DFT results

According to LAK on r2SCAN geometries, an In atom (neighbours O at 2.04, 2.05, 2.06 and 2.11 Å; nearest metal Zn at 3.11 Å; 4.25 Å from the defect) at an O vacancy (charge +1; the missing O was bonded to 2 In and 1 Ga; nearest metals Ga at 1.3 Å, In at 2.3 Å, In at 3.0 Å, Zn at 3.1 Å and Zn at 3.6 Å) in amorphous InGaZnO4 (cooled at 270 K/ps) (remark: not checked against measurements; a learned potential made the glass; it may ionize in a larger cell; the isotropic part lacks core polarization; this form is never the stable one in HSE06) has an isotropic ¹¹⁵In hyperfine coupling of 141 MHz, a principal ¹¹⁵In hyperfine value (smallest in size) of 138 MHz, a principal ¹¹⁵In hyperfine value (middle in size) of 139 MHz and a principal ¹¹⁵In hyperfine value (largest in size) of 146 MHz.